Computed values

## hydroxylated monoclinic HfO2(001), with 7.6 bridging OH per nm², Hf atom (bonded to 3 N and 2 C, and to 2 O of the surface) of intact adsorbed HfCp(NMe2)3, coverage 0.95 per nm²
PBEsol ΔSCF on r2SCAN+rVV10 geometries results
remark: not checked against measurements; partly dissociated, with a bond stretched by over 18%; at best metastable, as a reacted form is lower; less sure for a transition metal in a compound
core-level shift (CLS) of Hf 4f7/2 referenced to Hf with 3 N and 5 C bonded neighbors in the isolated HfCp(NMe2)3 molecule: 0.19 eV